Calculated properties

## amorphous Ga-Zn oxide (Ga:Zn = 2:1), Ga atom (bonded to 4 O at 1.85 to 1.87 Å), defect-free, quenched sample 6
LAK on r2SCAN geometries results
remark: such values missed their lab check; a learned potential made the glass
⁷¹Ga quadrupole coupling constant (C_Q): 6.7 MHz